We ran HSE on a neutral In vacancy (next to 1 Bi and 5 Te) in In4BiTe3 (I4/mmm) (32-atom cell, from the pure elements) (remark: doubtful: it includes the strain energy of another functional's geometry) and found that its formation energy is 0.62 eV.